Computed values

| crystal | space group | case | theory | conduction band minimum below the vacuum level [eV] | expt. |
|---|---|---|---|---|---|
| K2PtC2 (potassium platinum carbide) | - | (11-20) surface slab, about 10 Å thick (on the ordered crystal's own axes), with Cs for the outermost K | LDA | 1.37 | - |
| CuPt-ordered GaP0.5As0.5(11-20) surface | - | 8.0 Å film | LDA | 4.11 | - |
| Bi5SbSe9 | - | sheet | optB88-vdW | 5.17 | - |
| trigonal ordered ZnS0.75Se0.25(11-20) surface | P3m1, no. 156 | 3.8 Å film | revPBE | 2.69 | - |
| zinc blende aluminium arsenide(110) surface | - | 22.3 Å film | PBE | 4.32 | AlAs (F-43m): electron affinity 3.5 eV (300 K) |
| boron nitride (BN) | - | neutral B vacancy in a sheet, under +1.6% of biaxial strain in its plane, 32-atom cell | PBE | 5.79 | - |
| SrCd2As2 | P-3m1 | (10-11) surface, 10.2 Å film | PBEsol | 3.31 | - |
| chalcopyrite CGSe(110) surface | I-42d, no. 122 | 3.9 Å film | LDA | 3.92 | CuGaSe2 (I-42d): electron affinity 4 eV |
| alpha-quartz GeO2 | P3221 | (0001) surface, 9.5 Å film | PBEsol | 4.72 | - |
| Sr3AlN3 | P63/m | (0001) surface, 13.3 Å film | PBE | 2.67 | - |
| ordoñezite (zinc antimonate) | - | (001) face, 4.7 Å film | PBEsol | 6.12 | - |
| trigonal Sc2AlN3 (scandium aluminum nitride) | P-3m1, no. 164 | (10-10) face, 5.3 Å film | PBEsol | 3.13 | - |